DFT results

[r2SCAN] MgZn3Se4 [P-43m], Sb on Zn's site, an ordered alloy: dNN(Sb–Zn) at q = -1 = 2.64 Å, antimony displacement from the lattice site in the -1 charge state = 0.80 Å